Computed values

Bi1 O6 Sb1 Sr1 (space group P312) | AM05 | calculated bandgap: 1.73 eV
S1 Se3 Si2 (space group P2$_1$) | rVV10 | formation enthalpy: -0.46 eV per atom